According to G0W0@r2SCAN (with r2SCAN's spin-orbit coupling added), cristobalite-type BAsO4 (space group I-4) has a calculated smallest direct gap from G0W0 with spin-orbit coupling of 8.72 eV and a calculated energy difference between the lowest direct and fundamental quasiparticle gaps (G₀W₀ including spin–orbit coupling) of 0.42 eV. According to G0W0@r2SCAN (with r2SCAN's spin-orbit coupling added), FO₅SSb (space group No. 14) has a calculated smallest direct gap from G0W0 with spin-orbit coupling of 4.85 eV and a calculated energy difference between the lowest direct and fundamental quasiparticle gaps (G₀W₀ including spin–orbit coupling) of 0.01 eV. According to G0W0@r2SCAN (with r2SCAN's spin-orbit coupling added), normal spinel magnesium orthostannate has a calculated smallest direct gap from G0W0 with spin-orbit coupling of 4.76 eV and a calculated energy difference between the lowest direct and fundamental quasiparticle gaps (G₀W₀ including spin–orbit coupling) of 0.00 eV. According to G0W0@r2SCAN (with r2SCAN's spin-orbit coupling added), Cs₄Mo₃Nb₄O₁₄ (space group No. 174) has a calculated smallest direct gap from G0W0 with spin-orbit coupling of 2.30 eV and a calculated energy difference between the lowest direct and fundamental quasiparticle gaps (G₀W₀ including spin–orbit coupling) of 0.45 eV. At the G0W0@r2SCAN (with r2SCAN's spin-orbit coupling added) level, Mg₃Se₄Zn (space group No. 121) shows a calculated smallest direct gap from G0W0 with spin-orbit coupling of 4.00 eV and a calculated energy difference between the lowest direct and fundamental quasiparticle gaps (G₀W₀ including spin–orbit coupling) of 0.00 eV. According to G0W0@r2SCAN (with r2SCAN's spin-orbit coupling added), alpha-lanthanum metaborate has a calculated smallest direct gap from G0W0 with spin-orbit coupling of 8.84 eV and a calculated energy difference between the lowest direct and fundamental quasiparticle gaps (G₀W₀ including spin–orbit coupling) of 0.05 eV. At the G0W0@r2SCAN (with r2SCAN's spin-orbit coupling added) level, Ca2MgCdAs2Te (space group R3m) shows a calculated smallest direct gap from G0W0 with spin-orbit coupling of 1.87 eV and a calculated energy difference between the lowest direct and fundamental quasiparticle gaps (G₀W₀ including spin–orbit coupling) of 0.00 eV. According to G0W0@r2SCAN (with r2SCAN's spin-orbit coupling added), ZnGeO₃ (zinc metagermanate) (space group No. 151) has a calculated smallest direct gap from G0W0 with spin-orbit coupling of 4.77 eV and a calculated energy difference between the lowest direct and fundamental quasiparticle gaps (G₀W₀ including spin–orbit coupling) of 0.08 eV.